Calculated properties

At the BLYP level, zincblende BeTe shows a stiffness matrix element C33 of 91.0 GPa, a stiffness matrix element C44 of 47.1 GPa and a stiffness matrix element C66 of 47.1 GPa.
According to BEEF-vdW, cubic B6Y in Pm-3m has a stiffness matrix element C33 of 455 GPa, a stiffness matrix element C44 of 31.1 GPa and a stiffness matrix element C66 of 31.1 GPa.
According to AM05, hexagonal B4W in P63/mmc has a stiffness matrix element C33 of 1011 GPa, a stiffness matrix element C44 of 180 GPa and a stiffness matrix element C66 of 225 GPa.
Experiment gives Bi4Ge3O12 (I-43d) a C44 of 43.6 GPa (single crystal, 298 K). At the vdW-DF3-opt2 level, cubic Bi4Ge3O12 in I-43d shows a stiffness matrix element C33 of 120 GPa, a stiffness matrix element C44 of 40.9 GPa and a stiffness matrix element C66 of 40.9 GPa.